Simulation summary

With PBEsol, we obtain for ZrAgIn [F4̄3m] an enthalpy of formation of -0.13 eV atom⁻¹. With r2SCAN, we obtain for Ti₃RuAl₃Sn₂ [P6̄2m] an enthalpy of formation of -0.36 eV atom⁻¹. Calculations on PtNiAl2 [Fm-3m] with RPA@r2SCAN yield an enthalpy of formation of -0.81 eV atom⁻¹. Calculations on Ca3PbO5 [P-43m] with HSE06 yield an enthalpy of formation of -2.07 eV atom⁻¹. With PET-OMAD-S (machine-learned potential), we obtain for AgCuZn2 [Pmm2] an enthalpy of formation of -0.06 eV atom⁻¹. Calculations on Ru₂Si [Fm3̄m] with HSE06 yield an enthalpy of formation of -0.13 eV atom⁻¹. Calculations on IrRe₃ [Pm3̄m] with r2SCAN-L yield an enthalpy of formation of -0.08 eV atom⁻¹. Calculations on SrSnS2 [Pm] with r2SCAN (remark: doubtful: it includes the strain energy of another functional's geometry) yield an enthalpy of formation of -1.45 eV atom⁻¹. Calculations on Zn₂AsBr [I4̄2d] with PET-MAD-S 1.6 (machine-learned potential) yield an enthalpy of formation of -0.58 eV atom⁻¹. Calculations on ordered Mg₀.₅Zn₀.₅S [I4₁/amd] with MACE-MPA-0 (machine-learned potential) yield an enthalpy of formation of -0.96 eV atom⁻¹. Calculations on Ga₆AlN₇ [I4̄m2] with r2SCAN yield an enthalpy of formation of -0.78 eV atom⁻¹. Calculations on YScTa [I4mm] with r2SCAN yield an enthalpy of formation of 0.24 eV atom⁻¹. Calculations on PdAuZn [I4mm] with MS-PBEl yield an enthalpy of formation of -0.35 eV atom⁻¹. With PBEsol, we obtain for TaNb₂Mn₃ [P4/mmm] an enthalpy of formation of -0.19 eV atom⁻¹. Calculations on NiAuIn [Imma] with AM05 (remark: doubtful: it includes the strain energy of another functional's geometry) yield an enthalpy of formation of -0.14 eV atom⁻¹. With r2SCAN+rVV10, we obtain for ordered Pd₂In₀.₅Ga₀.₅Al₂ [C2/m] an enthalpy of formation of -0.67 eV atom⁻¹. Calculations on BeZnS₂ [I4̄2d] with r2SCAN yield an enthalpy of formation of -1.09 eV atom⁻¹. Calculations on KLaO₂ [P6₃/mmc] with r2SCAN+D3(BJ)-ATM yield an enthalpy of formation of -2.90 eV atom⁻¹. With SCAN, we obtain for Tl₂ZnSiTe₄ [I4̄2m] (remark: doubtful: it includes the strain energy of another functional's geometry) an enthalpy of formation of -0.28 eV atom⁻¹. With PBEsol, we obtain for GaAlBP₃ [P3m1] an enthalpy of formation of -0.23 eV atom⁻¹. Calculations on Mo₄MgGeC₂ [P6̄m2] with r2SCAN+SOC yield an enthalpy of formation of -0.05 eV atom⁻¹. With PBEsol, we obtain for LaPdZnGa₂ [I4̄m2] an enthalpy of formation of -0.66 eV atom⁻¹. With PBEsol, we obtain for Li5NI2 [Immm] an enthalpy of formation of -0.93 eV atom⁻¹. With optB88-vdW, we obtain for InGa₂BSb₄ [R3m] (remark: doubtful: it includes the strain energy of another functional's geometry) an enthalpy of formation of 0.16 eV atom⁻¹. With PBEsol, we obtain for ZrMoGe2Sb2 [P4mm] an enthalpy of formation of -0.38 eV atom⁻¹. With r2SCAN+rVV10, we obtain for SnHfO₃ [R3m] an enthalpy of formation of -2.76 eV atom⁻¹. Calculations on ordered Mg₀.₇₅Cd₀.₂₅O [Cmmm] with r2SCAN yield an enthalpy of formation of -2.51 eV atom⁻¹. Calculations on Ti₂HfSn [Cmcm] with optB88-vdW yield an enthalpy of formation of -0.29 eV atom⁻¹. Calculations on Sn₂TiS₃Se₃ [P3m1] with rVV10 yield an enthalpy of formation of -0.65 eV atom⁻¹. Calculations on BiIn₃Te₆ [R3m] with rVV10 yield an enthalpy of formation of -0.23 eV atom⁻¹. Calculations on KBaSb [P4/nmm] with HSE06 yield an enthalpy of formation of -0.82 eV atom⁻¹. With PBEsol, we obtain for Ti3Au [Cmcm] an enthalpy of formation of -0.28 eV atom⁻¹.